compound  symmetry  system  method  remark  result
CoSi₂  Fm3̄m, no. 225  fluorite-type structure, in uniaxial strain normal to (100), lateral lattice held  r²SCAN  not checked against measurements; run without spin, though a magnetic state lies lower at the highest stress; in r2SCAN an instability sets in before the peak  σ_ideal (uniaxial strain, first true-stress peak) 37.4 GPa; nominal tensile strain at the stress maximum 48 %; ratio of theoretical strength to longitudinal modulus 0.140
wurtzite AlN  -  Ga(Al), lowest formation energy configuration for each q  DD-r2SCAN  not checked against measurements  lowest eigenvalue of the elastic dipole tensor in charge state 0 (positive for lattice expansion) 2.3 eV; intermediate principal elastic dipole component, charge 0 (sign convention: positive = expansive) 2.3 eV; highest principal component of the elastic dipole tensor, P_max (charge state 0, positive for expansion of the host) 3.1 eV
Al₀.₆₇Sc₀.₃₃N (wurtzite), Ga content 16.7% of cation sites  -  (0001) growth plane, +1% biaxial strain, disorder represented by a single quasi-random Al₂₄Sc₁₆Ga₈N₄₈ supercell  r²SCAN  the same calculation in r2SCAN+rVV10 missed its lab check  ε_xx^∞ (x ⊥ c) 5.16; ε∞ (E ∥ c) 5.41
pristine TiN(100)  -  reaction SiMe3(NMe2) → SiMe3* + NMe2* (SiMe3(NMe2) = (dimethylamino)trimethylsilane), surface cell area 1.16 nm²  RPBE//r2SCAN+rVV10  r2SCAN+rVV10 missed its lab check on barriers  ΔE‡ (from the adsorbed state) 1.53 eV; ΔE‡ relative to the separated reactants 2.20 eV
gas-phase reaction ZnMe(iPr) → ZnHMe + propene  -  -  ωB97M-V//PBE0-D3(BJ)  not checked against measurements  ΔH_rxn at 298 K 78.1 kJ mol⁻¹; reaction free energy at 298 K and 1 bar 35 kJ mol⁻¹; reaction free energy at 500 K and 1 bar 4 kJ mol⁻¹; reaction free energy at 700 K and 1 bar -27 kJ mol⁻¹
amorphous Ga2O3  -  Ga atom (bonded to 4 O at 1.82 to 1.88 Å) (the highest in coupling of 3 such), defect-free, quenched sample 4  r2SCAN with semicore states  such values missed their lab check; a learned potential made the glass  ⁷¹Ga QCC (C_Q) 15.0 MHz
hydrogen-passivated germanium (110) surface  -  reaction SiH2Cl2(g) + H* → SiH2Cl* + HCl(g) (exchange with a surface group; the two bonds swap partners) at a surface Ge atom, 1.36 nm² supercell  rev-vdW-DF2//r2SCAN+rVV10  not checked against measurements  transition-state energy relative to the adsorbed state 2.00 eV; ΔE_TS with reactants at infinite separation as reference 1.74 eV; energy barrier of the reverse surface reaction, from adsorbed products 1.38 eV; ΔE‡_overall, largest rise from any state to a subsequent one, desorption step included 2.00 eV
RhAl film grown by thermal ALD from successive Rh(CH₂CHCH₂)(CO)₂, Al(CH₃)₂Cl and H₂ exposures, in that order, on Al/Rh-terminated RhAl(110)  -  doses: 10 Pa for 2 s then 100 Pa for 10 s then 100 Pa for 10 s, with 5 s purges  a mean-field microkinetic model on RPBE//rev-vdW-DF2 (worse than guessing on published processes)  this model missed its lab check; the model has no sink for the precursor's carbon, so any that stays limits growth; self-limited growth, off the film's composition, with solid C favoured  net Al GPC at 200 °C 0.13 atoms/nm²; net Rh GPC at 200 °C 0.90 atoms/nm²
V_O centre in the near-interface region of the Al₂O₃/4H-SiC(0001) system  -  0.8 Å into the amorphous Al2O3 from interface 1, the Si face, (0001), of 4H-SiC against Al2O3, at a site bonded to 1 Al + 1 Si  r²SCAN  one site in one model; includes a wider rearrangement of the stack; a lower structure may be missing; the same calculation in HSE06 missed its lab check  disproportionation energy U_eff for 2 D^q → D^(q+1) + D^(q−1), q = +1 0.01 eV
amorphous GaZnO_x (Ga/Zn = 5/1)  -  O atom (neighbours Ga at 1.88 Å (which has 4 O), Ga at 1.92 Å (3 O), Ga at 1.92 Å (5 O); 2.74 Å from the defect) at an O vacancy (charge +1; the missing O was bonded to 2 Ga and 1 Zn; nearest metals Ga at 1.6 Å, Zn at 2.0 Å, Ga at 2.5 Å, Ga at 2.8 Å and Ga at 3.2 Å)  LAK on r2SCAN geometries  a learned potential made the glass; this form is never the stable one in HSE06  N_s↑ − N_s↓ in the atom's PAW sphere 0.008 electrons; l = 1 projected spin population in the atom's PAW augmentation sphere 0.055 electrons
amorphous InGaO_x (In/Ga = 1/5)  -  O atom (bonded to 3 Ga; 3.86 Å from the defect) at an O vacancy holding one H (charge +1; as H on metal; the missing O was bonded to 3 Ga; nearest metals Ga at 1.8 Å, Ga at 2.2 Å, Ga at 2.3 Å, Ga at 2.8 Å and Ga at 3.4 Å)  r²SCAN  not checked against measurements; a learned potential made the glass; without the cell's charged background, about 0.2 eV higher per unit of positive charge; with the core hole its sign may differ  initial-state O 1s core-level shift (CLS) from the mean O binding energy in the defect-free film 0.05 eV; initial-state O 1s core-level shift (CLS) from the same atom's binding energy in the pristine structure 0.31 eV
β-Si₃N₄(0001) surface with 6.0 NH₂ groups and 6.0 NH groups per nm²  -  etch step (*N)2(*NH)HfF + HF(g) + H2O(g) → (*N)2HfF2···*NH2 + H2O(g) (HF adding across the Hf-N back bond (to *NH), with H2O as the proton's relay; Hf in place of the reacting Si atom; the site also has a dative bond to *NH), cell area 1.50 nm²  r2SCAN+rVV10  not checked against measurements  ΔE_ads of the co-adsorbed reactant pair (negative if favorable) -1.39 eV; ΣE(isolated products) − ΣE(isolated reactants) -1.73 eV; energy of reaction from infinitely separated reactants to surface-bound products prior to desorption -2.23 eV; energy required to desorb the volatile reaction product 0.50 eV
α-quartz SiO₂  P3₂21, no. 154  Ge(Si), q = -1, S = 1/2, approximately C1 symmetry  r2SCAN on HSE06 geometries  a lower, rearranged state exists  total spin population on the Ge atoms 0.45 electrons; total spin population on the O atoms 0.54 electrons; total spin population on the Si atoms 0.02 electrons
bixbyite In₂O₃  -  Vac(In)-Ga(In) complex, ground-state configuration along the migration path  GGA-PBEsol  a rival form or path lies close; not checked against measurements  defect relaxation volume in charge state -3 at E_F = E_VBM -2.7 Å³; relaxation volume ΔV_rel of the -3 charge state, Fermi energy at the conduction band edge -18.6 Å³
clean Ru(0001)  -  reaction Hf(NMe2)4 → C8H23HfN4* + H* (by C-H scission; Hf(NMe2)4 = tetrakis(dimethylamido)hafnium) at a full inhibitor layer of chlorotrimethylsilane (bound by SiMe3Cl → SiC3H8Cl* + ½ H2; 1.9 per nm²), less one molecule per cell,, 10 Pa gas pressure, 1.57 nm² cell  transition-state theory on optB88-vdW//r2SCAN+rVV10  not checked against measurements; the inhibitors move aside, over an unknown barrier; the reference layer relaxed to a lower form; with estimated vibrations  log10 of the net rate per site in s⁻¹ at 150 °C, ignoring competing reactions 4.1; log10 of the net rate per site in s⁻¹ at 250 °C, ignoring competing reactions 4.1; log10 of the net rate per site in s⁻¹ at 350 °C, ignoring competing reactions 4.0
reaction Ir(MeCp)(chd)(g) + 63/2 N2O(g) → Ir(s) + 12 CO2(g) + 63/2 N2(g) + 15/2 H2O(g)  -  chd: 1,3-cyclohexadiene  ωB97M(2) with measured sublimation enthalpies  the same calculation in ωB97M-V missed its lab check  298 K reaction enthalpy -95.88 eV
zinc-blende InP  -  Vac(In)-Si(In) complex, defect charge -2, Cs point symmetry  HSE06 at r2SCAN's lattice  further local modes may be missing  mean bond length d_Si–P from the defect Si to its 4 nearest P atoms (64-atom host supercell, 1×1×1 k-mesh) 2.312 angstrom
Mo-doped β-Ga₂O₃ (C2/m, 8.33% of Ga sites substituted, 3.2×10²¹ cm⁻³)  -  neutral dopant in a periodic supercell, site coordinated by 6 O, undoped r2SCAN lattice parameters, without SOC  TASK on r2SCAN geometries  not checked against measurements  dopant scattering strength for electrons 1.74 eV from the band edge at scattering vector 0.87 Å⁻¹, as rms matrix element times cell volume 27 eV Å³
gas-phase reaction GeMe3(SiH3) → GeMe2(SiH3) + Me  -  -  r2SCAN-D4//PBE0-D3(BJ)  -  bond dissociation energy at 298 K (as an enthalpy) 297.1 kJ mol⁻¹
(101)-oriented anatase TiO₂ with a clean surface  -  reaction HfCl4 → HfCl3* + Cl* (dissociative adsorption), 1.16 nm² supercell  rev-vdW-DF2//r2SCAN+rVV10  not checked against measurements  ΔE_ads before reaction (negative if bound) -2.09 eV; energy of reaction, from isolated reactants to product -1.54 eV; energy change from the separated reactants to the product, at the best site located -1.69 eV
single Ru adatom on the Mo(110) surface alloy with 25 at.% Ti in the outermost layer  -  -  r2SCAN+rVV10  not checked against measurements; the added element's arrangement is assumed  E_d (hopping, easiest direction) 0.809 eV
gas-phase reaction ZrBr3 → ZrBr2 + Br  -  -  r2SCAN-D4//PBE0-D3(BJ)  not checked against measurements; a ground state's spin is unsure  Δ_rH(298 K) 445.7 kJ mol⁻¹
Al₂Cu  I4/mcm, no. 140  Ir(Cu)  GGA-PBEsol  not checked against measurements  defect formation energy relative to the lowest-energy Ir site at the Cu-rich limit where a native defect becomes spontaneous 0.00 eV; defect formation energy relative to the lowest-energy Ir site at the Al-rich limit where a native defect becomes spontaneous 0.00 eV; formation energy above that of the most favorable Ir site, for chemical potentials at the middle of their allowed range 0.00 eV
gas-phase dissociative ionization e⁻ + HfCl2(NEtMe) → HfCl2⁺ + NEtMe + 2 e⁻  -  -  PBE0-D3(BJ)//ωB97X-D3(BJ)  not checked against measurements  thermochemical onset at 0 K 11.48 eV